Calculated properties

- LiIrO2 (space group No. 166): MACE-MPA-0 (machine-learned potential) E_f -1.13 eV per atom
- ScZr2 (space group No. 139): vdW-DF2 E_f 0.04 eV per atom